crystal, space group, system, theory, remark, result
LaY5Al2O12, Cm, shear strain of +2.25% between the [001] and [010] directions, r2SCAN meta-GGA, -, average nearest-neighbor distance 1.993 angstrom; minimum distance from Al to its nearest neighbors 1.760 angstrom; largest Al–ligand distance in the first coordination shell 1.781 angstrom
Cu2CdSnO4, P-3m1, -, MACE-MPA-0 (machine-learned potential), -, ΔH_f -0.96 eV atom⁻¹
SnTaSe2Te2, Cm, -, PBE+D3(BJ), "doubtful: the average over energy may be far from the value at the Fermi level itself, and can even change the other way", "near-Fermi-level density of states (DOS, window half-width ≈ 0.4 eV) 0.592 states/eV per atom"
KGaHg2, F-43m, lattice fixed to that of KIn2Ga, PET-MAD-S 1.6 (machine-learned potential), without LO-TO splitting, maximum zone-center phonon frequency (no LO-TO splitting) 155 1/cm